Compound & Space group & Theory & Result \\
\hline
K3(HF)2(HSO4)(SO4) & C2 & DFT-HSE06 & computed smallest direct band-gap energy E$_{g}$,dir 7.56 eV; computed band gap including spin-orbit coupling 7.55 eV \\
SnVF$_{4}$ & C2/c, no. 15 & DFT-HSE06 & computed smallest direct band-gap energy E$_{g}$,dir 2.14 eV; computed band gap including spin-orbit coupling 2.03 eV \\
RbKAuP & P2$_{1}$/m, no. 11 & DFT-HSE06 & computed smallest direct band-gap energy E$_{g}$,dir 1.46 eV; computed band gap including spin-orbit coupling 1.39 eV; computed min. direct gap (incl. SOC) 1.39 eV \\
Bi$_{2}$CuIrO$_{6}$ & P2$_{1}$/c, no. 14 & DFT-HSE06 & computed smallest direct band-gap energy E$_{g}$,dir 0.76 eV \\